WC gives Y5CuIn4 (No. 123) a density of states within about 0.2 eV of the Fermi level of 0.723 states/eV per atom.
TM gives a (100) surface slab of Nb2Au (about 8 Å thick, with W for the outermost Nb) (remark: doubtful: the average over energy may be far from the value at the Fermi level itself, and can even change the other way) a density of states within about 0.2 eV of the Fermi level of 0.810 states/eV per atom.
WC predicts that a (11-20) surface slab of Mg4Pt2GaGe (about 11 Å thick (on the ordered crystal's own axes), with Cd for the outermost Mg) (remark: doubtful) has a density of states within about 0.2 eV of the Fermi level of 0.374 states/eV per atom.
r2SCAN+SOC predicts that the (10-10) face of La3Rh2In3 (No. 189) (19.8 Å film) has a density of states within about 0.2 eV of the Fermi level of 0.635 states/eV per atom.
LDA predicts that the (11-20) face of V2CS (No. 166) (6.1 Å film) has a density of states within about 0.2 eV of the Fermi level of 0.947 states/eV per atom, a spin polarisation near the Fermi level of -6.51 % and a largest spin moment on one atom of 0.628 μB.
r2SCAN+rVV10 predicts that the (110) face of V4MnAl (No. 123) (6.3 Å film) (remark: doubtful) has a density of states within about 0.2 eV of the Fermi level of 0.723 states/eV per atom, a spin polarisation near the Fermi level of 29.97 % and a largest spin moment on one atom of 3.350 μB.
HSE06 gives the (010) surface of LaYIrGa (Amm2) (6.2 Å film) a density of states within about 0.2 eV of the Fermi level of 0.701 states/eV per atom.
r²SCAN predicts that the (11-20) face of La3Bi2S (No. 164) (6.7 Å film) has a density of states within about 0.2 eV of the Fermi level of 0.405 states/eV per atom.
HISS predicts that VRh4Pt4 (No. 139) has a density of states within about 0.2 eV of the Fermi level of 0.512 states/eV per atom.
OFR2 gives ScZr5Ru4 (No. 123) a density of states within about 0.2 eV of the Fermi level of 0.831 states/eV per atom.
PBEsol predicts that the (100) surface of VNi5 (Cmmm) (5.2 Å film) has a density of states within about 0.2 eV of the Fermi level of 1.287 states/eV per atom.
PBEsol predicts that a (110) surface slab of GaGe2Bi (about 8 Å thick, with Sb for the outermost Bi) has a density of states within about 0.2 eV of the Fermi level of 0.235 states/eV per atom.
HSE12s+SOC predicts that Ir2InGa (No. 123) has a density of states within about 0.2 eV of the Fermi level of 0.254 states/eV per atom and a mean Fermi velocity of 8.502 10⁵ m/s.
HSE06+D3(BJ) predicts that In3Se4 (No. 166) has a density of states within about 0.2 eV of the Fermi level of 0.141 states/eV per atom.
HSE06 predicts that the (10-10) surface of Y3Au5 (P-62m) (6.3 Å film) has a density of states within about 0.2 eV of the Fermi level of 0.547 states/eV per atom.
HSE06 gives CaCuO2 (No. 63) a density of states within about 0.2 eV of the Fermi level of 0.128 states/eV per atom.
PBEsol gives the (010) surface of MgIrP (P21/c) (7.7 Å film) a density of states within about 0.2 eV of the Fermi level of 0.442 states/eV per atom.
MS-PBEl predicts that Fe5Zn (No. 65) has a density of states within about 0.2 eV of the Fermi level of 0.602 states/eV per atom, a spin polarisation near the Fermi level of 13.58 % and a largest spin moment on one atom of 2.521 μB.
HISS predicts that the (11-20) face of Ti2GaN (No. 160) (8.9 Å film) has a density of states within about 0.2 eV of the Fermi level of 0.378 states/eV per atom.
LDA predicts that NbSn2 (No. 140) has a density of states within about 0.2 eV of the Fermi level of 0.641 states/eV per atom.
SCAN+rVV10 gives Hf4ZrFe5 (No. 123) a density of states within about 0.2 eV of the Fermi level of 0.249 states/eV per atom.
HSE06 predicts that the (001) face of Hf2CuGe2 (No. 12) (8.6 Å film) has a density of states within about 0.2 eV of the Fermi level of 0.356 states/eV per atom.
PBEsol predicts that the (100) face of W3Mo (No. 139) (4.5 Å film) (remark: doubtful) has a density of states within about 0.2 eV of the Fermi level of 0.930 states/eV per atom.
HSE06 predicts that a (11-20) surface slab of AgCu2 (about 8 Å thick ({211} on the underlying cubic axes), with Al for the outermost Ag) has a density of states within about 0.2 eV of the Fermi level of 0.261 states/eV per atom.
HSE06 gives the (100) face of Co2PtPd (No. 129) (8.0 Å film) a density of states within about 0.2 eV of the Fermi level of 0.245 states/eV per atom, a spin polarisation near the Fermi level of -9.03 % and a largest spin moment on one atom of 2.441 μB.
WC gives TaRu3Ge2 (No. 123) a density of states within about 0.2 eV of the Fermi level of 0.572 states/eV per atom.
HSE06 predicts that the (001) face of Zr2AuC (No. 63) (7.0 Å film) has a density of states within about 0.2 eV of the Fermi level of 0.713 states/eV per atom.
rVV10 gives an isolated sheet of TaMn2S6 (No. 12) (2 layers) a density of states within about 0.2 eV of the Fermi level of 0.413 states/eV per atom, a spin polarisation near the Fermi level of -82.67 % and a largest spin moment on one atom of 2.551 μB.
PBEsol predicts that the (111) face of SrTl3 (No. 221) (11.3 Å film) (remark: doubtful: the cells may differ in a second way, such as a distortion that only some of them made, so their differences needn't come from the stated change) has a density of states within about 0.2 eV of the Fermi level of 0.787 states/eV per atom.
PBEsol predicts that the (100) face of BaZnAl3 (No. 119) (11.2 Å film) has a density of states within about 0.2 eV of the Fermi level of 0.501 states/eV per atom.
MVS gives the (110) face of FeCo2Pt (No. 99) (7.4 Å film) a density of states within about 0.2 eV of the Fermi level of 0.838 states/eV per atom, a spin polarisation near the Fermi level of -67.82 % and a largest spin moment on one atom of 3.197 μB.
optB88-vdW gives the (100) face of Pd2CuIn (No. 139) (6.1 Å film) a density of states within about 0.2 eV of the Fermi level of 0.368 states/eV per atom.